Simulation summary

crystal & symmetry & method & result \\
\hline
CdIn$_3$Ir$_4$Rh$_4$Al$_4$ & P$\bar{4}$3m & DFT-r2SCAN & cell volume per atom 15.1 Å³/atom \\
NaLiH$_2$S$_2$ & Pm & DFT-r2SCAN & theoretical band gap 3.85 eV \\